Computed values

crystal	case	functional	remark	⁷¹Ga quadrupole coupling C_Q (eQV_zz/h) [MHz]	quadrupolar asymmetry
amorphous form of InGaZnO4	Ga atom (bonded to 5 O; 2.62 Å from the defect) at interstitial H (charge +1; as a hydroxyl; nearest metals Zn at 2.2 Å, In at 2.5 Å, In at 2.6 Å, Ga at 2.6 Å and In at 2.7 Å)	r²SCAN	such values missed their lab check; a learned potential made the glass	18.8	0.81